DFT results

crystal; symmetry; system; method; remark; result
NaCd₄BiAs₄; P2/m; -; a learned potential, on a structure that the potential relaxed and DFT didn't; -; "volume after relaxation with a machine-learning interatomic potential instead of DFT 24.15 Å^3/atom; E_f (MLIP energy and geometry, not DFT-relaxed) -0.172 eV per atom; ML-potential decomposition energy (negative if stable, structure relaxed by the potential and not by DFT) 45 meV/atom"
ScFeSi; P6̄2m; double counting: fixed, kelvin: 600; PBEsol+DMFT at 600 K with a fixed double counting, paramagnetic; -; "Eg (DMFT, paramagnetic) 0.0 eV; DFT+DMFT mass enhancement factor 2.30; electronic specific heat coefficient γ per formula unit from dynamical mean-field theory 27.2 mJ/(mol K²); maximum single-axis long-lived local moment of the paramagnetic phase from DMFT 1.20 μB; largest instantaneous local magnetic moment along one axis from DMFT 2.08 μB"
Rh₄CdZn₄; I4mm; -; HSE06 hybrid DFT; -; computed electronic band gap 0.00 eV
GaTaO₂; Cmcm; -; r2SCAN meta-GGA; -; average volume per atom 14.9 Å^3/atom
Mn2GeTaSe6; C2/m; -; r2SCAN+rVV10; -; computed electronic band gap 0.00 eV
V₃NiSb₅; Pm; -; r2SCAN+rVV10; -; computed electronic band gap 0.00 eV
MoMnFe(001) surface; P4₁22; -; r2SCAN meta-GGA; -; E_surf 2.58 J/m2
V3PdSb3; P21/c; -; r2SCAN+rVV10; -; average volume per atom 19.1 Å^3/atom
ScSi; Cmmm; -; a learned potential, on a structure that the potential relaxed and DFT didn't; -; "volume after relaxation with a machine-learning interatomic potential instead of DFT 18.98 Å^3/atom; E_f (MLIP energy and geometry, not DFT-relaxed) -0.670 eV per atom; ML-potential decomposition energy (negative if stable, structure relaxed by the potential and not by DFT) 152 meV/atom"
MgTcCN; R3m; -; r2SCAN meta-GGA; -; "shear modulus μ 178 GPa; Young's modulus of elasticity 429 GPa"
Y₂Sc₃Ni₃; C2/m; -; r2SCAN meta-GGA; the magnetic order is undecided; "maximum magnetic moment on an individual atom 0.10 μB; magnetization 0.06 T; abs(P(EF)) 5 %"
C3HBN; P-3m1; -; diffusion Monte Carlo on cohesion (with LDA's fixed nodes, against r2SCAN+rVV10); -; diffusion Monte Carlo correction to the cohesive energy -0.01 eV per atom